DFT results

the reaction AlBr2I* → AlBrI* + Br* on Al-terminated D023-ZrAl3(110)
functional: optB88-vdW//rev-vdW-DF2
remark: this method puts whole depositions too far uphill
ΔEr (each adsorbed species calculated separately): -0.12 eV

the reaction SiH3Cl* → SiH2Cl* + H* on Si-terminated tetragonal WSi2(112) precovered with 9.6 Si per nm², 1.24 nm² cell
functional: rev-vdW-DF2
remark: not checked against measurements; the surface itself rearranges
ΔEr (each adsorbed species calculated separately): -0.79 eV

ZnF₂(110) + 1 ZnF₂ unit, ligand transfer F* + Sn(acac)2 → acac* + SnF(acac), which hands acac to the added Zn atom (originally bonded to 5 F), surface unit cell of 1.65 nm²
functional: r²SCAN+rVV10
remark: not checked against measurements
ΔE_rxn (separated reactants → separated products): -1.17 eV
reaction energy before product desorption, relative to the separated reactants: -1.60 eV
E_des of the gaseous product: 0.43 eV

Si(110), with one H on each top Si atom, etch step (*Si)(*SiH)2SiF + F(g) → (*SiH)2SiF2 + *Si• (F• breaking the Si-Si back bond), 1.25 nm² cell
functional: HSE06-D3(BJ)//r²SCAN+rVV10
remark: not checked against measurements
E_rxn (product minus isolated reactants): -3.47 eV

CHCHCCHCCH* → CHCCHCCH* + CH* on Ir(100)
functional: rev-vdW-DF2
remark: not checked against measurements
ΔEr (each adsorbed species calculated separately): -0.13 eV

Ru(101̄0) with 1.1×10¹⁴ cm⁻² Cl adsorbed on the terrace, etch step *RuO2 + *Cl → RuO2Cl(g) (the Ru is an adatom, and takes Cl from the terrace), surface unit cell of 0.92 nm²
functional: RPBE//r²SCAN+rVV10
remark: not checked against measurements; its electronic state is in doubt; r2SCAN+rVV10's magnetism here may be an artefact; the open-shell product is less sure
reaction energy to the separated products: 5.20 eV
E_des of the gaseous product: 4.68 eV

Si-rich hydrogenated amorphous silicon nitride (a-SiN:H, 13 at.% H, Si₅₂N₅₆H₁₆ supercell), reaction Si-Si + H2 → Si-H + H-Si of one molecule with one Si-Si bond, minimum encountered when sampling such bonds
functional: rev-vdW-DF2 on r²SCAN+rVV10 geometries
remark: the same calculation in r2SCAN+rVV10 missed its lab check on reaction energies; the glass is a bond-switching model
E(product) − E(empty glass) − E(free molecule): -0.41 eV

dissociation step *RhCl(CO) → *RhCl + *CO on O/Rh(211) with 15.0 O atoms per nm² already on the surface, 1.07 nm² surface supercell
functional: rev-vdW-DF2
remark: this method puts whole depositions too far uphill; the surface itself rearranges; the layer rearranges into a higher form than its reference, and a lower one may exist; an adsorbed state may be short-lived; the search may have missed a lower arrangement of the layer
ΔEr (each adsorbed species calculated separately): 0.54 eV